{"compound": "V2TaMoP4", "space_group": "P-6m2", "system": "-3% biaxial strain in the (0001) plane", "method": "GGA-PBE", "mean atomic volume [Å³/atom]": 13.8}
{"compound": "Zn2InSc3O8", "space_group": "R-3m", "method": "r²SCAN", "mean atomic volume [Å³/atom]": 12.2}